With PBEsol, we obtain for the Ge_Al defect in corundum (Al2O3) (charge state +1) a distance from Ge to O (the 3 nearest O) of 1.87 Å, a stretching force constant between Ge and O (the 3 nearest O) of 10.6 eV/Å², a distance from Ge to O (the 4th to 6th nearest O) of 1.97 Å and a stretching force constant between Ge and O (the 4th to 6th nearest O) of 4.2 eV/Å².
Calculations on the Ge_In defect in bixbyite In2O3 (In site with S6 symmetry, charge state +1) with r2SCAN yield a distance from Ge to O (the 6 nearest O) of 1.96 Å and a stretching force constant between Ge and O (the 6 nearest O) of 3.5 eV/Å².
Calculations on the Ge_Zn defect in ZnO (charge state +2) with r2SCAN yield a distance from Ge to O (the 4 nearest O) of 1.80 Å and a stretching force constant between Ge and O (the 4 nearest O) of 17.9 eV/Å².